First-principles data

Formula	Space group	Case	Functional	Remark	Result
Si(111), with one H on each top Si atom	-	etch step (*Si)3SiH + CF2(g) → (*Si)2SiH-CF2-*Si (CF2 inserting into the Si-Si back bond), 1.15 nm² cell	rev-vdW-DF2//r²SCAN+rVV10	not checked against measurements	pre-reaction adsorption energy, negative for a bound state -0.11 eV; energy change from the separated reactants to the product -1.13 eV
bare amorphous Al2O3 substrate	-	reaction MoCl5 → MoCl4* + Cl* at a full inhibitor layer of (dimethylamino)trimethylsilane (bound by SiMe3(NMe2) → SiC4H12N* + CH3*; 0.9 per nm²), A = 1.11 nm² per cell	r²SCAN+rVV10	not checked against measurements; one patch of a glass that a learned potential made	energy change of reaction from isolated reactants to adsorbed products -1.61 eV
5-layer stack of WSe2 in AbA CaC BcB CbC BaB stacking	-	site order: bottom to top, uppercase = anion	r²SCAN+rVV10	-	lattice constant (fixed at the monolayer value) 3.303 angstrom
am-InGaZnO4	-	Ga atom (bonded to 4 O; 3.85 Å from the defect) at an O vacancy (charge 0; the missing O was bonded to 3 In and 1 Zn; nearest metals In at 1.5 Å, In at 2.0 Å, In at 2.4 Å, Zn at 2.5 Å and Zn at 3.1 Å)	HSE06 on r²SCAN geometries	such values missed their lab check; a learned potential made the glass	nuclear quadrupole coupling constant C_Q of ⁷¹Ga -11.2 MHz
asymmetric 26.5° grain boundary (7 -12 4)/(-13 -6 2) (Σ19) in bcc Mo	-	-	PBEsol + Landauer transport	the same calculation in r2SCAN missed its lab check	AR 0.889 fΩ m²; ⟨R⟩ for electrons impinging from the (7 -12 4) grain 52.3 %; ⟨R⟩ for electrons impinging from the (-13 -6 2) grain 52.9 %; Landauer G/A 0.5910 ×10¹⁵ S/m²
Sb + Cs system (two neutral atoms in free space)	-	head-on impact, CM-frame energies, lowest electronic state obtained	scalar-relativistic PBE0	not checked against measurements	minimum internuclear distance at a collision energy of 1 eV 2.498 angstrom; minimum internuclear distance at a collision energy of 3 eV 2.248 angstrom; minimum internuclear distance at a collision energy of 10 eV 1.948 angstrom; minimum internuclear distance at a collision energy of 30 eV 1.651 angstrom; minimum internuclear distance at a collision energy of 100 eV 1.310 angstrom; minimum internuclear distance at a collision energy of 300 eV 1.021 angstrom
amorphous In2O3	-	O atom (bonded to 3 In; 3.41 Å from the defect) at an O vacancy holding one H (charge +1; as H on metal; the missing O was bonded to 4 In; nearest metals In at 2.0 Å, In at 2.1 Å, In at 2.4 Å, In at 2.4 Å and In at 3.7 Å)	HSE06 on r²SCAN geometries	such values missed their lab check; a learned potential made the glass	¹⁷O quadrupolar coupling constant C_Q 3.94 MHz
As dangling bond (backed by one Al, one Ga and one In) near the interface of Al2O3 on As-terminated In0.5Ga0.5As(001)	-	1.1 Å into the In0.5Ga0.5As from interface 1, the upper As-terminated (001) face of In0.5Ga0.5As against Al2O3, total charge 0, reaction: among the atoms of As• + H2O, a step that breaks O-H and forms As-H	r²SCAN + harmonic transition-state theory	one path at one site in one model; a more direct path may be much lower; may include a change elsewhere in the stack; only H's modes are counted; no tunnelling; not checked against measurements	factor by which the forward reaction is faster with hydrogen than with deuterium at 125 °C 4.4; factor by which the forward reaction is faster with hydrogen than with deuterium at 400 °C 2.4
unsupported 8-cation-layer ZrO2 (100) slab cleaved from the tetragonal P42/nmc phase	-	indices for (a, b, c) = (3.6, 3.6, 5.2) Å, 4 H2O(ads) per 37 Å² on each side	PBEsol on r²SCAN+rVV10 geometries	not checked against measurements	E − E_ref (ref.: bulk monoclinic P21/c with isolated H2O at 0 K) -82.2 meV per cation; energy of the parent bulk crystal relative to the bulk monoclinic (P21/c) phase 78.7 meV per cation
Mg + Hf system (two neutral atoms in free space)	-	in the lowest electronic state located	scalar-relativistic r²SCAN	-	energy of the next electron configuration found above the lowest at 0.7 Å separation 0.99 eV; energy of the next electron configuration found above the lowest at 0.8 Å separation 0.84 eV; energy of the next electron configuration found above the lowest at 0.9 Å separation 0.13 eV; energy of the next electron configuration found above the lowest at 1 Å separation 0.46 eV; energy of the next electron configuration found above the lowest at 1.1 Å separation 0.92 eV; energy of the next electron configuration found above the lowest at 1.2 Å separation 0.63 eV
gaseous PBr3	-	name: phosphorus tribromide	ωB97M-V//ωB97X-D3(BJ)	-	phosphorus 3p content of the orbital containing the added electron in the relaxed negative ion 61 %; bromine 4p content of the orbital containing the added electron in the relaxed negative ion 35 %; RMS radius of the excess-electron orbital in the relaxed anion 2.0 angstrom
a-InGaZnO (In:Ga:Zn = 3:1:1)	-	Zn atom (bonded to 4 O; 3.40 Å from the defect) at an O vacancy holding one H (charge +1; as H on metal; the missing O was bonded to 3 In; nearest metals In at 2.0 Å, In at 2.1 Å, In at 2.2 Å, In at 3.2 Å and Ga at 3.6 Å)	HSE06 on r²SCAN geometries	such values missed their lab check; a learned potential made the glass	⁶⁷Zn C_Q 21.5 MHz
Pt	Fm-3m	free-standing 1.25 nm diameter [100] nanowire, 32 atoms per repeat	RPBE on rescaled PBEsol geometries	-	Fermi-level DOS per atom 2.61 states/(eV atom)
N/RhSi(010), MnP-type substrate, one adsorbed N atom per cell	-	in-plane cell area 142 Å²	PBEsol + Boltzmann transport	the same calculation in r2SCAN missed its lab check on pure metals	fraction of drift momentum lost in surface scattering, 1 - p (0 if specular) 0.869; excess resistivity × film thickness per surface, thick-film limit, mean over current directions 166.51 μΩ cm nm; resistivity size-effect coefficient per surface, Δρ × t, thick-film limit, transport along [100] 282.09 μΩ cm nm; resistivity size-effect coefficient per surface, Δρ × t, thick-film limit, transport along [001] 50.98 μΩ cm nm; non-specular (diffuse) scattering cross section per defect 19.2 Å²; excess ρ·t over the clean surface for a normalized defect density of 1 nm⁻² 36.70 μΩ cm nm
a-InGaZnO (In:Ga:Zn = 1:4:1)	-	In atom (bonded to 6 O; 2.71 Å from the defect) at interstitial H (charge +1; as a hydroxyl; nearest metals Ga at 2.5 Å, In at 2.7 Å, Ga at 2.8 Å, In at 3.1 Å and Ga at 3.2 Å)	r2SCAN	not checked against measurements; a learned potential made the glass; without the cell's charged background, about 0.2 eV higher per unit of positive charge; with the core hole its sign may differ	In 1s BE shift (initial state only) vs. mean In BE of the defect-free film -0.26 eV; change in the atom's initial-state In 1s binding energy on introducing the defect 0.38 eV
β-N4Si3	P6_3/m	magnesium–vacancy defect pair (Mg_Si–v_N), charge 0, spin 1/2, on the N site with 3 Si at a mean 1.73 Å, about Cs symmetry, nucleus: Mg with 3 N at 1.93 to 1.94 Å, part of the defect, 3.2 Å from the atom with the most spin	HSE06	this charge is never the stable one	e²qQ/h for ²⁵Mg 23.0 MHz; η_EFG 0.22; spin density integrated over the atom's Voronoi cell 0.120 electrons; PAW-sphere s spin population of the atom 0.004 electrons; spin-up minus spin-down p occupation in the atom's PAW sphere 0.008 electrons; Nd↑ − Nd↓ in the atom's PAW sphere 0.002 electrons
silicon at the Σ9 (221)[1-10] symmetric tilt grain boundary in fcc rhodium	-	1 solute atom per 0.87 nm²	PBEsol	the same calculation in r2SCAN missed its lab check	segregation energy at the preferred site with respect to the substitutional position in bulk Rh (negative = exothermic) -0.56 eV
Y-doped ferroelectric ZrO2 (Pca21, 6.25% cation substitution, 1.56% of O sites vacant for charge compensation) with dopants filling adjacent (001) cation planes one after another	-	Zr30Y2O63 simulation cell under stress-free conditions, homogeneous 180° switching with the roles of the ferroelectric and spacer layers reversed	r²SCAN+rVV10	-	V/N_cation at the transition state 34.30 Å³; theoretical band-gap energy (at the transition state) 4.18 eV
the reaction CO2* → CO* + O* on Ru(0001) precovered with 9.8 O per nm²	-	1.02 nm² cell	rev-vdW-DF2	this method missed its lab check on clean surfaces' barriers	ETS − EIS, with the adsorbed reactant as initial state 0.80 eV; ETS − E(separately adsorbed products) 1.27 eV; transition-state energy relative to the gas-phase reactant 0.60 eV
gaseous GeCl3(NMe2)	-	name: trichloro(dimethylamino)germane	ωB97M-V//ωB97X-D3(BJ)	not checked against measurements	IE_v 9.18 eV; ionization energy (adiabatic) 8.46 eV; adiabatic electron affinity (EA_a) 1.40 eV; vertical photodetachment energy of the anion 3.11 eV
the aqueous cleavage of the Si-O bond of Si(OH)F2-OSiH3 (a cluster model of SiO2) by water (helped by acetic acid)	-	3 further explicit waters, etchant at 1 mol/L, associative path	ωB97M-V/SMD//B3LYP-D4	this method missed its lab check	ΔG‡ component at 25 °C from the electronic energy in vacuum 27.0 kJ/mol; implicit solvation contribution to the free energy barrier at 25 °C -46.7 kJ/mol; zero-point energy contribution to the Gibbs free energy of activation at 25 °C 2.3 kJ/mol; thermal enthalpy component of the free energy barrier at 25 °C -2.7 kJ/mol; entropic contribution (−TΔS‡) to the Gibbs free energy of activation at 25 °C 59.7 kJ/mol
rutile F2Mg	-	silicon in an interstitial position (Si_i)	r2SCAN	the spin is unsure; a lower state may be missing	no. of unpaired e⁻ (charge +4) 0.0; no. of unpaired e⁻ (charge +1) 1; no. of unpaired e⁻ (charge 0) 0.0; no. of unpaired e⁻ (charge -1) 1; no. of unpaired e⁻ (charge -2) 0.0; no. of unpaired e⁻ (charge -3) 1
a-HfO2 on a-Al2O3	-	Hf atom (bonded to 6 O at 2.02 to 2.54 Å; 2.1 Å from the defect's centre; 4.7 Å into the amorphous HfO2 from the interface) at an O vacancy (charge +1; spin moment 1 μB; 3.1 Å into the amorphous HfO2 from the interface) in a stack	HSE06 ΔSCF	atoms' shifts narrowly missed their lab check; one small model of the interface; the mean of any spin-split line; includes a move of the unpaired electrons, which photoemission may not show; the frozen core made Hf's shifts 21% too large in test molecules	Hf 4f binding energy shift with respect to the same atom without the defect 0.29 eV
metal–ferroelectric–metal stack (P4mm KNbO3 (001) film, TiC (001) electrodes, short-circuited)	-	17 cation planes thick, ending in KO, rock-salt TiC strained to fit the film, abrupt single-domain model	TASK on r²SCAN+rVV10 geometries	not checked against measurements; the electrode is strained by up to 8.1%; sensitive to the k-mesh; carriers spilled into the film in r2SCAN+rVV10, so barriers and fields reflect a pinned band edge, not the interface	out-of-plane electric field E_film (negative if opposed to the polarization P) -3.0 MV/cm
a-InGaZnO (In:Ga:Zn = 2:1:3)	-	O atom (bonded to 1 Ga and 3 Zn; 3.75 Å from the defect) at interstitial H (charge -1; as H on metal; nearest metals Ga at 1.6 Å, Ga at 2.0 Å, Zn at 2.6 Å, Zn at 3.1 Å and In at 3.3 Å)	r2SCAN	not checked against measurements; a learned potential made the glass; usually not the lowest form at this charge; without the cell's charged background, about 0.2 eV higher per unit of positive charge; with the core hole its sign may differ	O 1s BE shift (initial state only) vs. mean O BE of the defect-free film 0.10 eV; change in the atom's initial-state O 1s binding energy on introducing the defect -0.07 eV
threefold-coordinated (sp²) amorphous BN	-	one H2 molecule, lowest-energy interstitial site of one cell, centre 3.05 Å from the nearest pristine host atom, shortest contact with the host H···B 2.97 Å	r²SCAN on r²SCAN+rVV10 geometries	not checked against measurements; the glass is a bond-switching model; for the intact gas, which may also react with the glass	incorporation energy relative to the isolated gas species (negative if bound) -0.05 eV
an isolated pair of neutral Ag and Au atoms	-	lowest electronic state found, spin-unrestricted	scalar-relativistic r²SCAN	-	number of unpaired electrons (nα − nβ) at r = 0.4 Å 2; number of unpaired electrons (nα − nβ) at r = 0.45 Å 2; number of unpaired electrons (nα − nβ) at r = 0.5 Å 2; number of unpaired electrons (nα − nβ) at r = 0.6 Å 0.00; number of unpaired electrons (nα − nβ) at r = 0.7 Å 0.00; number of unpaired electrons (nα − nβ) at r = 0.8 Å 0.00
aqueous half-reaction [Ru(C3H4N2)(H2O)5]³⁺ + e⁻ ⇌ [Ru(C3H4N2)(H2O)5]²⁺	-	ligand, in any protonation state: imidazole	LC-ωPBE-D3(BJ)/SMD//B3LYP-D4 with no outer waters and a literature proton hydration energy	the same calculation in ωB97M-V/SMD missed its lab check; the method's mean absolute error on like measurements is 0.44 V	standard electrode potential relative to the standard hydrogen electrode (SHE) 0.67 V
orthorhombic Si2Ti	Fddd	Mg impurity, rich conditions defined by equilibrium with the elemental solids or by vacancy formation energies falling to zero, other intermetallic or compound phases disregarded	RPBE on r²SCAN geometries	the same calculation in r2SCAN missed its lab check	Q (V_Si mechanism, equilibrium, Ti-rich, from the most stable site) 2.17 eV; Si-rich equilibrium activation enthalpy of diffusion via V_Si, with its most stable site as the zero of energy 3.16 eV
wurtzite ZnO with 66.7% Mg on the cation sublattice	-	(0001) thin film under -2% biaxial strain, one quasirandom Mg32Zn16O48 supercell	r²SCAN+rVV10	-	mean Born effective charge of magnesium at right angles to the c axis 1.85 e; mean BEC of Mg along c 1.91 e; mean Born effective charge of zinc at right angles to the c axis 1.92 e; mean BEC of Zn along c 2.00 e; mean Born effective charge of oxygen at right angles to the c axis -1.87 e; mean BEC of O along c -1.94 e
gas-phase reaction RuO4 + cyclo[NHSiH2NHSiH2] → RuO3(cyclo[NSiH2NHSiH2])(OH)	-	second reactant: a molecular model of a silazane ring of two Si; surface modeled: silicon nitride	ωB97X-D3(BJ)	a structure keeps a stray imaginary mode; a species has a lower, rearranged form	entropy of reaction at 298 K and 1 bar -158.8 J/(mol K); vibrational zero-point term in ΔrH 7.1 kJ/mol
HfO2	P21/c	(001) surface, baddeleyite structure, axes a < b < c, β = 100°, 15.6 Å slab, relaxed in the 1×1 cell, cut between atomic planes 0.21 Å apart, with O outermost on both sides, for the O atom 0.37 Å below the outermost atom	r2SCAN	-	z − z_bulk (z along the outward surface normal) 0.22 angstrom; in-plane displacement from the bulk position 0.16 angstrom; QTAIM atomic charge -1.30 e; d_min(O-Hf) 1.999 angstrom